Calculations on rhombohedral TiIr3O8 (R-3) with PET-MAD-S 1.6 (machine-learned potential) yield a compression modulus of 272 GPa. Calculations on Pb3GeS4 (Amm2) with GGA-PBEsol yield a mean atomic volume of 23.6 A^3/atom. With PET-MAD-S 1.6 (machine-learned potential), we obtain for tetragonal PdGa2 (I4/mcm) an elastic constant C44 of 33.89 GPa, a highest Γ-point phonon frequency of the simulation cell of 253.3 cm⁻¹, a ν_VRH of 0.386, an isotropic aggregate VP of 4.031 km/s, an aggregate shear-wave velocity VS of 1.735 km/s and a θD^el of 230.9 K. Calculations on tetragonal HfNbCu (P4/nmm) (fixed HfMoCu cell) with HSE12 yield a calculated band gap of 0.00 eV. With GGA-PBEsol, we obtain for cubic Sr2CdH6 (Fm-3m) (fixed Ba2CdH6 cell) a lowest ω_opt(Γ) (< 0 if imaginary) of -420.0 cm⁻¹ and a birefringence (ne − no) of 0.000. Calculations on hexagonal BaAuO2 (P6_3/mmc) ([0001]–[11-20] shear strain: +3.38%) with r²SCAN yield an average nearest-neighbor distance of 2.102 Å, a shortest Au–X distance (X in the first shell) of 1.911 Å and a distance from Au to its farthest first-shell neighbor of 1.911 Å. With PBEsol on HSE06 bands + spin-orbit coupling, we obtain for rhombohedral ordered Mg0.75Zn0.25O (R-3m) an orientation-averaged electron mobility at room temperature of 193.6 cm²/Vs, a μe,ab (300 K) of 190.0 cm²/Vs and a c-axis component of the electron mobility tensor at room temperature of 200.7 cm²/Vs. With LDA (VWN), we obtain for tetragonal NbFePtPd (I-4m2) (fixed VFePtPd cell) a net magnetic moment μ of 0.43 μ_B/atom. With GGA-PBEsol, we obtain for cubic HfCu4Au (F-43m) a lowest ω_opt(Γ) (< 0 if imaginary) of 102.6 cm⁻¹, an electron-phonon coupling constant λ of 0.481 and a conduction-electron mean free path at room temperature of 4.254 nm. With B1WC, we obtain for monoclinic Zn2Si2Sb3As (C2) (remark: doubtful: it includes the strain energy of another functional's geometry) a ΔH_mix relative to ZnSiAs2 (I-42d) and ZnSiSb2 (I-42d) of 14.73 meV/atom. Calculations on rhombohedral In3BAsSb3 (R3m) with GGA-PBEsol (remark: without LO-TO splitting) yield a highest-frequency Γ mode without LO–TO splitting of 529 cm⁻¹. With r²SCAN, we obtain for orthorhombic AgInAu2 (Pmm2) a N(E) within ~0.2 eV of EF of 0.317 states/eV per atom and a ⟨vF⟩ of 10.43 10⁵ m/s. With HSE, we obtain for tetragonal CdSc2ZrO (P4/mmm) a formation enthalpy of -1.33 eV per atom. Calculations on monoclinic ScVO4 (P2/c) (at 6 GPa) with GGA-PBEsol yield a lowest ω_opt(Γ) (< 0 if imaginary) of 151.4 cm⁻¹, a mean clamped-ion dielectric constant of 6.812 and a static refractive index n(0) averaged over directions of 2.610. With rSCAN, we obtain for NbAu2 (P6/mmm) (at 12 GPa) a N(E) within ~0.2 eV of EF of 0.274 states/eV per atom and a ⟨vF⟩ of 6.872 10⁵ m/s. Calculations on cubic ordered Mg0.25Cd0.75Te (P-43m) with GGA-PBEsol yield a formation enthalpy of -0.49 eV per atom.